Simulation summary

r²SCAN gives NiZnSn (space group F-43m) a formation enthalpy of -0.2 eV per atom. r²SCAN gives GaAu5Ca6 (space group Immm, No. 71) a DOS(E_F) (with SOC) of 0.51 per eV per atom. r²SCAN predicts that PtIrBaGe2 (space group I-4m2, No. 119) has a compression modulus of 78 GPa. r²SCAN gives Ga3NiYGe (space group I4mm, No. 107) a Ga 4p electron count per atom (filled states) of 2.1, a barycentre of the filled part of the Ga 4p band referenced to the Fermi energy of -4.01 eV, a Ge 4s electron count per atom (filled states) of 1.3, a barycentre of the filled part of the Ge 4s band referenced to the Fermi energy of -8.80 eV, a Ge 4p electron count per atom (filled states) of 2.7 and a barycentre of the filled part of the Ge 4p band referenced to the Fermi energy of -3.49 eV. r²SCAN+rVV10 shifted to the HSE06 gap gives OsLa6Cl10 (space group P-1, No. 2) a principal refractive index at 589 nm (31° from b) of 2.20, an index of refraction at 589 nm for light polarized 14° from the c-axis of 2.05 and a principal refractive index at 589 nm (48° from a) of 2.48. r²SCAN+U predicts that Pu3CuRb2O12 (space group P-1, No. 2) has an energy separation between the spin-up and spin-down valence band maxima of 0.46 eV and an energy separation between the spin-up and spin-down conduction band minima of 0.02 eV. r²SCAN predicts that YSc2RhGa3Ge2 (space group Amm2) has an imaginary dielectric function ε_2 (interband only) at 3 eV of 18 and an imaginary dielectric function ε_2 (interband only) at 5 eV of 9.6. r²SCAN predicts that Rh4Y3 (space group R-3, No. 148) has a spectral reflectance R(λ) at 450 nm of 43 %, a spectral reflectance R(λ) at 550 nm of 50 %, a spectral reflectance R(λ) at 633 nm of 52 % and a spectral reflectance R(λ) at 650 nm of 53 %. r²SCAN predicts that ZnCa2P2 (space group P63/mmc, No. 194) has an in-plane (ab) electron effective mass of 0.69 m_0 and an electron effective mass along the c axis of 0.25 m_0. r²SCAN predicts that Rh6Ti5Sc (space group Cmmm, No. 65) has a Ti–Rh nearest-neighbor distance of 2.61 Å and a Sc–Rh nearest-neighbor distance of 2.77 Å. HSE06 gives CoSr2TlO5 (space group Cmc21, No. 36) a calculated E_g of 2.6 eV. r²SCAN+rVV10 gives La3Sb2Se (space group P-3m1, No. 164) an imaginary dielectric function ε_2 (interband only) at 0.5 eV of 6.6, an imaginary dielectric function ε_2 (interband only) at 0.75 eV of 2.0, an imaginary dielectric function ε_2 (interband only) at 1 eV of 0.96, an imaginary dielectric function ε_2 (interband only) at 1.25 eV of 1.1, an imaginary dielectric function ε_2 (interband only) at 1.5 eV of 4.2 and an imaginary dielectric function ε_2 (interband only) at 2 eV of 7.8.